Computed values

CCSD(T)//ωB97X-D3(BJ) run on the gas-phase dissociation Si(NCO) → Si + NCO (remark: not checked against measurements) finished: BDE(0 K) = 4.63 eV